* YNbC2 (space group Pnma): r²SCAN atomic volume 14.0 Å³/atom
* NaCaPt6Au2B2 (space group P6/mmm): r²SCAN atomic volume 16.6 Å³/atom
* Li12SiH16 (space group I-43m): r²SCAN atomic volume 9.0 Å³/atom
* BaGeN2 (space group I-42d): HSE06+D3 atomic volume 15.1 Å³/atom
* KSc3S5 (space group Pnma): r2SCAN+rVV10 atomic volume 22.9 Å³/atom
* FeNb2O3 (space group P4/mmm): GGA-PBEsol atomic volume 11.5 Å³/atom
* SnClF2 (space group Cm): r2SCAN+rVV10 atomic volume 18.8 Å³/atom
* Ti5CuAl4 (space group P4/m): r²SCAN atomic volume 15.8 Å³/atom
* V3Ru2Au2 (space group I4/mmm): r²SCAN atomic volume 14.8 Å³/atom
* Ni2VPb (space group Cmcm): r²SCAN atomic volume 16.7 Å³/atom
* BeGa2Se4 (space group I-4): r2SCAN+rVV10 atomic volume 22.0 Å³/atom
* Ca3Zn3W2O12 (space group Ia-3d): r²SCAN atomic volume 12.3 Å³/atom